crystal, space group, functional, plasma frequency [eV], rms Fermi velocity [×10⁵ m/s], resistivity times mean free path [×10⁻¹⁶ Ω m²], lowest plasma frequency [eV], highest plasma frequency [eV], resistivity times mean free path along best axis [×10⁻¹⁶ Ω m²]
Ca2Zn3In, Fmmm, r²SCAN, 4.82, 6.41, 15.1, 4.34, 5.49, 12.6
Ti2SbP, No. 194, r²SCAN, 2.29, 3.30, 33.6, 2.27, 2.33, 32.4
AlAu2CaSi, No. 119, r²SCAN, 5.85, 8.36, 12.5, 5.27, 6.11, 11.3
Ba4NTe2, No. 139, r2SCAN+rVV10, 2.37, 4.00, 36.9, 1.45, 2.71, 28.5
AlPd5Ti6, No. 71, r²SCAN, 3.64, 3.15, 12.6, 3.17, 3.95, 11.3
Cu2ScY, No. 123, r²SCAN, 5.14, 5.78, 11.1, 5.05, 5.32, 10.1
Nd3Pt4, R-3, r²SCAN, 2.70, 3.79, 28.0, 2.36, 3.28, 20.5
BaLaMnS4, Cmcm, r²SCAN, 1.53, 4.21, 96.1, 0.80, 1.80, 70.5
Ir3NiLa4, No. 25, r²SCAN, 3.44, 4.95, 21.4, 3.14, 3.71, 18.6
RuVB, No. 189, r²SCAN, 2.61, 2.50, 19.7, 2.04, 3.47, 12.7
InZn2Zr3, No. 123, r²SCAN, 3.41, 3.47, 16.2, 2.83, 3.66, 13.1
Sc2Ru3Sn, P-3m1, r²SCAN, 4.59, 4.42, 11.4, 4.35, 4.70, 11.0